Formula & Symmetry & Case & Method & Result \\
\hline
MgAu2AgAl2 & P-3m1 & (11-20) surface, 9.0 Å film & PET-MAD-S 1.6 (machine-learned potential) & surface energy 0.99 J/m2 \\
C11b AlCr$_2$ & - & $\mathrm{Hf_{Al}}$ center, 1 out of 9 & DFT (r2SCAN) & lattice constant a 2.940 Å; lattice constant c 8.760 Å; mean distance from the doped site to its 14 nearest neighbours 2.770 Å; change in volume per atom 2.217 % \\
MnNi4Ge & - & (100) film, about 11 Å thick (on the ordered crystal's own axes), with Au for the outermost Ni & hybrid DFT (HSE06) & density of states within about 0.2 eV of the Fermi level 0.236 states/eV per atom; spin polarisation near the Fermi level 8.04 %; largest spin moment on one atom 4.110 μB \\
Nb$_5$Si$_3$ & Fmmm & $\mathrm{Cu_{Si}}$ center (site 1 of 3), 1 out of 12 & DFT (r2SCAN) & density of states within about 0.4 eV of the Fermi level 0.359 states/eV per atom \\